Simulation summary

Formula & Symmetry & System & Method & Remark & Result \\
\hline
LaHfAu$_{2}$Ga$_{2}$ intermetallic & #38 & neutral Au vacancy (VAu), 24-atom cell & rMS-RPBEl & doubtful: the average over energy may be far from the value at the Fermi level itself, and can even change the other way & near-Fermi-level density of states (DOS, window half-width ≈ 0.4 eV) 0.633 states/eV per atom \\
MgZrPdZn intermetallic & #216 & neutral Mg vacancy (VMg), 32-atom cell & OFR2 & - & near-Fermi-level density of states (DOS, window half-width ≈ 0.4 eV) 0.521 states/eV per atom \\
titanium molybdenum silicide Ti$_{4}$MoSi$_{3}$ & #65 & - & r2SCAN+D3(BJ) & - & near-Fermi-level density of states (DOS, window half-width ≈ 0.4 eV) 0.722 states/eV per atom \\
vanadium tantalum niobium carbide VTa$_{3}$NbC$_{5}$ & #160 & - & r2SCAN+D3(BJ)-ATM+SOC & - & near-Fermi-level density of states (DOS, window half-width ≈ 0.4 eV) 0.370 states/eV per atom \\
MgLaCu$_{2}$Ga$_{2}$ intermetallic & #12 & neutral La vacancy (VLa), 24-atom cell & optPBE-vdW & - & near-Fermi-level density of states (DOS, window half-width ≈ 0.4 eV) 0.528 states/eV per atom \\
Y$_{5}$SbSe$_{4}$ & #12 & Br-on-Se substitution (BrSe) (site 2 of 2), 1 in 20 & HSE06 hybrid DFT & - & near-Fermi-level density of states (DOS, window half-width ≈ 0.4 eV) 0.428 states/eV per atom \\
Zr$_{2}$TiSn intermetallic & #123 & Ta-on-Zr substitution (TaZr), 1 in 16 & r2SCAN+SOC & - & near-Fermi-level density of states (DOS, window half-width ≈ 0.4 eV) 1.160 states/eV per atom \\
ZrFeCo$_{4}$ intermetallic & #216 & neutral Fe vacancy (VFe), 24-atom cell & DFT-LDA & - & near-Fermi-level density of states (DOS, window half-width ≈ 0.4 eV) 1.389 states/eV per atom; spin polarization near the Fermi level -54.28 %; total spin magnetic moment of the cell 25.29 μB; maximum site-projected spin moment 2.870 μB \\
LaAuZn$_{2}$In intermetallic & #119 & - & BEEF-vdW & - & near-Fermi-level density of states (DOS, window half-width ≈ 0.4 eV) 0.658 states/eV per atom \\
ZrNiBi intermetallic & #216 & Pt-on-Ni substitution (PtNi), 1 in 8 & HSE06 hybrid DFT & - & near-Fermi-level density of states (DOS, window half-width ≈ 0.4 eV) 0.440 states/eV per atom \\
manganese iron cobalt nitride Mn$_{2}$FeCoN$_{4}$ & #82 & - & GGA-PBEsol & - & near-Fermi-level density of states (DOS, window half-width ≈ 0.4 eV) 0.812 states/eV per atom \\
W3ReSe7Te & Pm & P on the Se site (site 1 of 7), 14.3% P doping & optB86b-vdW & doubtful: the average over energy may be far from the value at the Fermi level itself, and can even change the other way & near-Fermi-level density of states (DOS, window half-width ≈ 0.4 eV) 0.087 states/eV per atom \\
hafnium molybdenum germanide HfMo$_{11}$Ge$_{4}$ & #5 & middle pair & r2SCAN+SOC & - & near-Fermi-level density of states (DOS, window half-width ≈ 0.4 eV) 0.462 states/eV per atom \\
barium zinc germanide Ba$_{4}$Zn$_{3}$Ge & #25 & neutral Zn vacancy (VZn) (site 1 of 3), 32-atom cell & r2SCAN meta-GGA & - & near-Fermi-level density of states (DOS, window half-width ≈ 0.4 eV) 0.871 states/eV per atom \\
Sc$_{4}$AsS$_{2}$ & #11 & Si-on-As substitution (SiAs), 1 in 4 & vdW-DF3-opt2 & - & near-Fermi-level density of states (DOS, window half-width ≈ 0.4 eV) 0.626 states/eV per atom \\
titanium cobalt germanide TiCoGe & #62 & - & HSE06 hybrid DFT & - & near-Fermi-level density of states (DOS, window half-width ≈ 0.4 eV) 0.488 states/eV per atom \\